Calculated properties

formula  space group  case  theory  average transverse strain [%]
CaNiSn  P4/nmm  +2% uniaxial strain along [001]  r2SCAN meta-GGA  -0.426